Compound; Symmetry; Case; Functional; Remark; Result; measured
Rh₄Zn₃Sn; P4/mmm; -; the bands' velocities (r²SCAN, with PBEsol's spin-orbit correction); -; ħω_p (r2SCAN, incl. any SOC correction) 5.54 eV; -
Ni₂InO₄; Fd3̄m; (210) surface; r²SCAN; -; surface energy per unit area 1.38 J/m2; -
In₅Se₈; F4̄3m; -; r²SCAN+rVV10; -; cell volume per atom 26.7 A^3/atom; -
Ti₆ON₂; Pnnm; (112) surface; r²SCAN; -; surface energy per unit area 2.47 J/m2; -
EuGd₃S₄; R3̄m; -; r²SCAN; -; "maximum local moment m_max 7.04 Bohr magnetons; Js 0.00 T; absolute value of the spin polarization at EF 0.00 %; energy of the lowest non-ferromagnetic order relative to the ferromagnetic state -36 meV per magnetic atom"; -
Bi₃MoO₇; C2; -; MPB, on r²SCAN with the gap of HSE06; -; shortest wavelength with anomalous dispersion in a waveguide 1067 nm; -
Sb₂O₃; Pccn; -; r²SCANh; -; "electronic dielectric constant 4.54; minimum optical phonon frequency at q = 0 12 cm⁻¹; maximum zone-center phonon frequency with LO-TO splitting 740 cm⁻¹"; -
K₂Ni₁₂As₇; P6̄; compare: mixture; RPBE against the same mixture; -; RPBE reaction energy for formation from the competing phases 73 meV per atom; -
InSbTe₃; R3m; gap: own, wavelength: 589, thickness: 500; r²SCAN with independent particles and HSEsol's gap; -; "difference in optical absorption threshold between polarizations 0.09 eV; optical absorption coefficient α at 589 nm 53.36 per μm; theoretical maximum solar cell efficiency for a film 500 nm thick 1.6 %; high-frequency dielectric constant ε∞ in the independent-particle approximation 24.90"; -
Cu₂MgSiSeS₃; Pmn2₁; -; r²SCAN; -; "D_calc 3.79 g/cm^3; energy relative to competing phases 12 meV per atom; E_coh 3.99 eV per atom"; -
Zr₃Tc₂Pd; P3̄m1; -; r²SCAN; -; enthalpy of formation -0.52 eV per atom; -
MgNiSi2O6; C2/c; -; r²SCAN+U; -; magnetization M 0.00 μB per atom; -
tetragonal Fe2B; I4/mcm; -; revTPSS; -; "D_calc 7.75 g/cm^3; density of states at the Fermi energy 0.65 per eV per atom"; density 7.3 g/cm³ (298 K)
Ni₂Mn₃O₈; C2/m; -; r²SCAN+U; -; "maximum local moment m_max 2.59 Bohr magnetons; Js 0.45 T; energy of the lowest non-ferromagnetic order relative to the ferromagnetic state -53 meV per magnetic atom"; -
Zr₂Se₃; R3̄; (112̄0) surface; r²SCAN; -; electron work function 4.51 eV; -
CuMn2O5; C2/c; -; Meep, on r²SCAN+U with the gap of HSE06; -; "wire-grid ER (365 nm) 11.6 dB; transmittance of the wire-grid polarizer at 365 nm 78 %"; -
LaYTe₃; Cmcm; -; HSE06; -; calculated bandgap 0.61 eV; -
NaCd₄O₅; Immm; -; r²SCAN+rVV10; -; cell volume per atom 12.6 A^3/atom; -
LaAg₂Al₃; P6/mmm; -; phonons alone in r²SCAN, at 300 K; -; "conduction-electron mean free path at room temperature calculated with r2SCAN plus any correction for spin-orbit interaction 11.8 nm; phonon-limited electrical resistivity at room temperature 17.51 μΩ-cm"; -
VO₂; C2; (100) surface; r²SCAN; -; surface energy per unit area 0.82 J/m2; -
CdSnGeAsP; P1; -; Boltzmann equation in r²SCAN+rVV10; without scattering by electrons; "highest-to-lowest directional ratio of lattice thermal conductivity κl at room temperature obtained by solving the BTE with r2SCAN force constants 1.60; lattice thermal conductivity along the least conductive direction at room temperature (BTE, r2SCAN) 2.45 W/mK; BTE-calculated mean phonon thermal conductivity κph at room temperature using the r²SCAN functional 3.29 W/mK"; -
Ti₆VO₁₂; R3̄; -; r²SCAN, with independent particles; -; "extinction coefficient k of the film at 193 nm 1.44; index of refraction of the film at 193 nm 2.61"; -
α-Ti₃AlC₂; -; -; fully quasi-harmonic phonons in HSE06 (with r²SCAN's k-mesh correction); -; HSE06 fully quasi-harmonic mean linear CTE at room temperature 6.2 ppm/K; linear thermal expansion coefficient 9 10⁻⁶/K (hexagonal, 293 to 1473 K)
Sn2O3; P21/c; -; GLLB-SC; -; band gap calculated with the GLLB-SC functional 2.67 eV; -